Ba2In2O5 (P4/mmm) by HSE06 → lattice constant a 4.198 Å, lattice constant c 8.378 Å, density 6.571 g/cm³, mean distance to the nearest neighbour 2.267 Å
As8 Mg1 Si4 Zn3 (P1) by WC → computed band gap 1.0 eV
B1 Cu2 In1 Se4 (I-4) by r²SCAN → formation energy -0.3 eV per atom
O8 Si1 Sn3 (Immm) by PET-OMAD-S (machine-learned potential) → shear modulus (Hill average) 91.06 GPa, Young's modulus (Hill average) 237.0 GPa, Poisson's ratio (Hill average) 0.302, longitudinal speed of sound in a polycrystal 7.069 km/s, transverse speed of sound in a polycrystal 3.768 km/s, elastic Debye temperature 562.6 K